{"formula": "β-barium fluorozirconate (111) surface", "case": "top layer F (out of BaF₂), then F, BaF (out of BaF₂) and Zr", "xc": "DFT-r2SCAN", "surface energy σ [J m-2]": 0.52}
{"formula": "SrP₃ (100) surface", "sg": "C2/m", "case": "top layer P, then 2 P", "xc": "DFT-r2SCAN", "change in distance of the outermost P atoms from the slab midplane on relaxation [Å]": -0.29}
{"formula": "YAu (010) surface", "sg": "Cmcm", "case": "top layer Y, then Au", "xc": "DFT-r2SCAN", "directionally averaged tensile surface stress [N/m]": 1.0}
{"formula": "Y₃IrO₆", "sg": "R3̄", "case": "magnesium substituting for yttrium (MgY)", "xc": "r²SCAN with HSE06 band edges", "remark": "further charges may be stable", "no. of unpaired e⁻ (charge 0)": 1, "no. of unpaired e⁻ (charge -1)": 0.00}
{"formula": "CsCdAuS₂ (111) surface", "sg": "Cmme", "case": "top layer a half layer of Cs, then a half layer of Au, a half layer of Cs and Cd, from the bulk band edges", "xc": "DFT-HSE06", "conduction band minimum below the vacuum level [eV]": 1.67}
{"formula": "K₃PaSn₂S₆", "sg": "C2/m", "case": "indium substituting for tin (InSn)", "xc": "r²SCAN+rVV10 with HSE06 band edges", "300 K emission peak width (FWHM) for capture of a CBM electron by the 0 charge state [eV]": 0.38}
{"formula": "zinc monoxide", "case": "nickel diffusing interstitially, +2 charge state, unpaired electrons: 2", "xc": "RPA+ on r²SCAN's orbitals", "remark": "this method missed its lab check", "diffusion barrier in the (0 0 1) plane [eV]": 1.26}
{"formula": "Co4Ir5", "sg": "Immm", "case": "(010) surface, ending in Ir (out of Co2Ir) over 2 Co (out of Co2Ir), 3 Ir, Co2Ir, Co2Ir and 3 Ir", "xc": "DFT-r2SCAN", "change in distance of the outermost Ir atoms from the slab midplane on relaxation [Å]": -0.09}